When HfTa2Nb2C5 (space group R3m) is calculated with rVV10 (remark: doubtful: it includes the strain energy of another functional's geometry), the formation energy from the elements is -0.6 eV per atom. We ran r²SCAN on Na₉Ga₄ (space group Cmcm) and found that its formation energy from the elements is 0.0 eV per atom. When CaTi2Pb2 (space group P4/nmm) is calculated with SevenNet-0 (machine-learned potential), the formation energy from the elements is 0.1 eV per atom. We ran MS2 on RuOS (space group Cmmm) (remark: doubtful: it includes the strain energy of another functional's geometry) and found that its formation energy from the elements is -0.6 eV per atom. When V₃PdZn₈ (space group P4/mmm) is calculated with GGA-PBE (remark: not the ground state; doubtful), the formation energy from the elements is -0.1 eV per atom. We ran GGA-PBEsol on CdNiO₂ (space group R-3m) (remark: doubtful: it includes the strain energy of another functional's geometry) and found that its formation energy from the elements is -0.8 eV per atom. In the lab, InAsO4 (phase not stated) shows a formation enthalpy of -233.8 kcal/mol, or -1.69 eV/atom (298 K). When InAsO4 (space group Cmcm) is calculated with rSCAN (remark: doubtful: it includes the strain energy of another functional's geometry), the formation energy from the elements is -1.6 eV per atom. When PdAuSn₈ (space group C222) is calculated with revTPSS (remark: doubtful: it includes the strain energy of another functional's geometry), the formation energy from the elements is -0.2 eV per atom.